First-principles data

- W solute at the bcc Mo Σ17(530)[001] STGB, solute coverage 1.15 atoms/nm²: RPBE (remark: the same calculation in r2SCAN missed its lab check; the solute's site lies off the boundary plane) segregation energy at the most favorable segregation site, referenced to the lowest-energy bulk Mo site (negative means segregation is favorable) 0.03 eV
- H_i in a-In-Sb-O (In:Sb = 5:1), average over sites: HSE06 (relaxed in HSE06) (remark: a learned potential made the glass; not checked against measurements) E<sub>m</sub>,min for one proton hop to another O, q = +1 0.70 eV
- step TiBr<sub>4</sub>* + H* -> TiBr<sub>3</sub>* + HBr* on Si-terminated C54 TiSi<sub>2</sub>(111) at 17.6 H per nm² precoverage, surface cell area 1.36 nm²: harmonic transition-state theory on rev-vdW-DF2 (remark: this method missed its lab check on clean surfaces' barriers; the surface itself rearranges; an adsorbed state may be short-lived; the layer has a lower arrangement that the search missed; the barrier may be too high, as the path starts above the reactants' lowest state; the layer rearranges into a higher form than its reference, and a lower one may exist; the search may have missed a lower arrangement of the layer; may include a further rebuilding of the surface; the path's real top is probably higher; only an estimate, as no saddle converged; may be too fast, as any rise to the separated fragments isn't counted) log10 of the forward rate constant in s⁻¹ at 200 °C, per site at unit coverages -10.1, log10 of the forward rate constant in s⁻¹ at 300 °C, per site at unit coverages -6.1, log10 of the forward rate constant in s⁻¹ at 400 °C, per site at unit coverages -3.2
- RhF6 adsorbed on Al/Rh-terminated RhAl(110) precovered with 4.0 C2H5 per nm², 1.01 nm² cell: rev-vdW-DF2 (remark: the layer rearranges into a higher form than its reference, and a lower one may exist; an adsorbed state may be short-lived; it may split as it lands) shortest Rh(adsorbate)–Rh(surface) bond length 2.95 Å, minimum adsorbate–surface F–Al distance 1.77 Å, longest intra-adsorbate Rh-F bond length 2.23 Å
- Si–Ge bond cleavage in SiH<sub>2</sub>(GeH<sub>3</sub>)-GeH<sub>3</sub> (a cluster model of SiGe) by HF<sub>2</sub>⁻ in aqueous solution, microsolvated by 4 extra waters, 1 mol/L etchant, associative route: ωB97M-V/SMD//B3LYP-D4 (remark: this method missed its lab check; the change with temperature is unreliable; ωB97M-V's barriers for Ge and SiGe are far above those from measured etch rates) effective activation Gibbs energy at 80 °C (maximum rise above the lowest preceding minimum, reactants included) 90.1 kJ/mol, log₁₀(k<sub>TST</sub>/s⁻¹) per bond (80 °C, [etchant] = 1 M) -0.5
- a-ZnSnO<sub>3</sub>, reaction Sn-O + H2O → Sn-OH + H-O of one molecule with one Sn-O bond, at one 2.03 Å bond picked as typical, with the attacked Sn bonded to 6 O, and the leaving O to 1 Zn and 2 Sn at angles of 106° and 128° to the bond, before the molecule comes: r2SCAN+rVV10 (remark: a learned potential made the glass) Bader charge on the attacked Sn atom 2.54 e, atoms-in-molecules (AIM) net charge of the leaving oxygen -1.28 e
- zinc blende BeO with Mg on 16.7% of the cation sites, stress-free, one quasi-random Be40Mg8O48 cell: LDA (remark: not checked against measurements) ΔE relative to wurtzite 30.4 meV per formula unit
- bare Ge(100) p(2×2) surface with tilted dimers, Br atom (bonded to Ge of the surface; one of 2 alike) of reacted Br2 (split into 2 × Br (on Ge)), at a coverage of 0.78/nm²: r2SCAN ΔSCF on r2SCAN+rVV10 geometries (remark: its lab check passed, but had no case like this; other products may be lower) Br 3d5/2 core ionization energy (relative to the vacuum level of the surface with no adsorbate, calibrated using one experimental peak) 73.38 eV
- O monovacancy close to the am-Al<sub>2</sub>O<sub>3</sub>/beta-Ga<sub>2</sub>O<sub>3</sub>(-201) heterointerface, β-Ga<sub>2</sub>O<sub>3</sub>, d = 6.0 Å from interface 1: HISS (remark: one site in one model; the same calculation in HSE06 missed its lab check) (+2/0) trap energy level above the β-Ga<sub>2</sub>O<sub>3</sub> valence band (E<sub>T</sub> − E<sub>V</sub>) 3.96 eV
- gaseous Pt(MeCp)HMe2, name: hydridodimethyl(methylcyclopentadienyl)platinum: binary-encounter-Bethe (BEB) theory on G0W0 levels//ωB97X-D3(BJ) (remark: not checked against measurements) maximum total ionisation cross section by electron impact 29.7 Å², electron energy at which the ionization cross section peaks 71 eV
- gaseous SiPhF3, name: trifluoro(phenyl)silane: binary-encounter-Bethe (BEB) theory on G0W0 levels//ωB97X-D3(BJ) (remark: not checked against measurements) 10 eV total electron ionisation (EI) cross-section 0.0366 Å², 12 eV total electron ionisation (EI) cross-section 0.611 Å², 15 eV total electron ionisation (EI) cross-section 1.91 Å², 20 eV total electron ionisation (EI) cross-section 5.21 Å², 30 eV total electron ionisation (EI) cross-section 11.1 Å², 50 eV total electron ionisation (EI) cross-section 16.6 Å²
- AuAl (P2<sub>1</sub>/m), rearranged defect that replaces one Al with Cl, β = 92°: PBEsol + defect scattering theory (remark: not checked against measurements; less reliable, as a host atom has left its site) direction-averaged residual resistivity per atomic percent in the dilute limit 28.5 μΩ cm per at.%